crystal	space group	system	method	result
Pb1 S3 V1	Cmc21, No. 36	AFM, alternating (001) planes	PBEsol	largest atomic spin magnetic moment 0.695 Bohr magnetons; ΔE with respect to the FM-initialized state 15.20 meV per V atom
Fe1 I1 O1	P2/c, No. 13	-	r2SCAN+rVV10	largest atomic spin magnetic moment 3.868 Bohr magnetons
Cs3 F6 Tb1	Fm-3m, No. 225	-	PBEsol+U	largest atomic spin magnetic moment 5.881 Bohr magnetons
F6 Ni1 Ru1	P312, No. 149	-2% [1-100] uniaxial strain	HSE06	largest atomic spin magnetic moment 1.802 Bohr magnetons